Computed values

PBEsol on r²SCAN geometries run on initially bare Al(110), then modified (added Br: 2.2 per nm²), recoil ejection of Br from the surface, kick along the outward normal to the Br atom, which has 1 Br-Al bond to the surface and is outermost, 0.90 nm² cell at 0 K (remark: the same calculation in r2SCAN missed its lab check on differences between elements' cohesive energies) finished: energy to remove a neutral Br atom to infinity without relaxation = 3.41 eV
r²SCAN+rVV10 on r²SCAN geometries run on initially bare amorphous InGaZnO4, then modified (added HCl: 6.0 per nm²), recoil ejection of ZnCl from the surface, kick along the outward normal to the group ZnCl as a whole, which has 1 Zn-O and 2 Zn-Cl bonds to the surface and whose Zn lies 1.76 Å below the highest atom, 1.16 nm² cell at 0 K (remark: not checked against measurements; a learned potential made the glass) finished: rigid separation energy of neutral ZnCl from the surface (no atoms relaxed) = 6.54 eV
DFT-r2SCAN run on (111)-oriented copper with 6.1 × 10¹⁴ nitrogen atoms/cm² added to its bare surface, recoil ejection of CuN from the surface, kick along the outward normal to the group CuN as a whole with ligands that it shared with its neighbours, which has 5 Cu-Cu, 1 Cu-N and 3 N-Cu bonds to the surface and whose Cu is outermost, 0.66 nm² cell at 0 K (remark: this method missed its lab check on differences between elements' cohesive energies) finished: rigid separation energy of neutral CuN from the surface (no atoms relaxed) = 7.35 eV
DFT-r2SCAN run on rearranged form of amorphous HfO2 with F, then modified (O replaced by 2 F: 3.3 per nm²), recoil ejection of HfF from the surface, kick along the outward normal to the group HfF as a whole, which has 1 Hf-O and 5 Hf-F bonds to the surface and whose Hf lies 2.21 Å below the highest atom, 1.19 nm² cell at 0 K (remark: not checked against measurements; a learned potential made the glass) finished: rigid separation energy of neutral HfF from the surface (no atoms relaxed) = 21.73 eV
RPBE on r²SCAN geometries run on initially bare Ru(10-10), then modified (added O: 8.7 per nm²), recoil ejection of O from the surface, kick along the outward normal to the O atom, which has 3 O-Ru bonds to the surface and is outermost, 0.92 nm² cell at 0 K (remark: the same calculation in r2SCAN missed its lab check on differences between elements' cohesive energies) finished: energy to remove a neutral O atom to infinity without relaxation = 5.06 eV
DFT-r2SCAN run on initially bare Mo(110), then modified (added N: 1.2 per nm²), recoil ejection of MoN from the surface, kick along the outward normal to the group MoN as a whole with ligands that it shared with its neighbours, which has 10 Mo-Mo and 3 N-Mo bonds to the surface and whose Mo lies 1.10 Å below the highest atom, 0.84 nm² cell at 0 K (remark: this method missed its lab check on differences between elements' cohesive energies) finished: rigid separation energy of neutral MoN from the surface (no atoms relaxed) = 12.43 eV
HSE06 on r²SCAN geometries run on initially bare Ge(100), with buckled dimers (p(2×2)), then modified (added F: 15.6 per nm²), recoil ejection of F from the surface, kick along the outward normal to the F atom, which has 1 F-Ge bond to the surface and is outermost, 1.28 nm² cell at 0 K (remark: the same calculation in r2SCAN missed its lab check on differences between elements' cohesive energies) finished: energy to remove a neutral F atom to infinity without relaxation = 4.83 eV
DFT-r2SCAN run on clean GaN(10-10) surface, recoil ejection of N from the surface, N atom 0.91 Å below the topmost atom, with 4 N-Ga bonds to the surface, recoil along the outward surface normal, 0.99 nm² cell, 0 K (remark: not checked against measurements) finished: energy to remove a neutral N atom to infinity without relaxation = 8.16 eV